ordered SrSe0.25Te0.75 (Cmmm), under uniaxial strain of -2.4% in the [100] direction
functional: HSE
theoretical direct band gap: 2.440 eV
hole conductivity effective mass (directional harmonic mean): 0.387 m0
strain energy: 3.268 meV/atom
uniaxial tensile stress (negative in compression): -1.256 GPa